Formula  Symmetry  Theory  Atomic volume [Å^3/atom]
InTl2Mo3Hf6  #65  r2SCAN  20.1